[RPBE//rev-vdW-DF2] reaction CHC(CH)O* + O* → CHC(C)O* + OH* on the Ru(10-15) surface: reaction barrier referenced to the separately adsorbed reactants = 1.73 eV
[rev-vdW-DF2] reaction Mo(acac)* + O* → Mo(CH3C(O)CHC(CH2)O)* + OH* on Mo(111), acac: acetylacetonate (remark: this method missed its lab check): reaction barrier referenced to the separately adsorbed reactants = 0.83 eV
[rev-vdW-DF2] cyclo[CCHCHCHCHCH]* + O* → cyclo[CCCHCHCHCH]* + OH* on Rh(111) (remark: this method missed its lab check): reaction barrier referenced to the separately adsorbed reactants = 1.51 eV
[optB88-vdW//rev-vdW-DF2] the reaction H2* + F* → HF* + H* on Mo/Si-terminated tetragonal MoSi2(110) (remark: the same calculation in rev-vdW-DF2 missed its lab check): reaction barrier referenced to the separately adsorbed reactants = 1.15 eV
[r2SCAN+rVV10//rev-vdW-DF2] reaction WOF4* + H* → WOF3* + HF* on the W(110) surface (remark: the same calculation in rev-vdW-DF2 missed its lab check; the saddle is only one stage's, and another may be higher; a lower path, on which other bonds change too, may exist; DFT didn't follow the whole path): reaction barrier referenced to the separately adsorbed reactants = 2.15 eV
[optB88-vdW//rev-vdW-DF2] reaction of adsorbed Al(CH3) with adsorbed H to form adsorbed Al and adsorbed CH4 on Al-terminated RuAl(100) (remark: the same calculation in rev-vdW-DF2 missed its lab check; a lower minimum lies just before the saddle): reaction barrier referenced to the separately adsorbed reactants = 1.51 eV
[r2SCAN+rVV10//rev-vdW-DF2] reaction CH3CHC(O)CHCHCHC* + O* → CH3CHC(O)CCHCHC* + OH* on the Ir(111) surface (remark: the same calculation in rev-vdW-DF2 missed its lab check): reaction barrier referenced to the separately adsorbed reactants = 1.40 eV
[RPBE//rev-vdW-DF2] the reaction RhCl(PF3)2* + H* → Rh(PF3)2* + HCl* on Al/Rh-terminated RhAl(110) (remark: only an estimate, as no saddle converged): reaction barrier referenced to the separately adsorbed reactants = 0.60 eV